tetragonal ThOs2Ge2 (I4/mmm) by r2SCAN meta-GGA => first-neighbor distance r(Os–Ge) 2.46 Å, first-neighbor distance r(Th–Os) 3.28 Å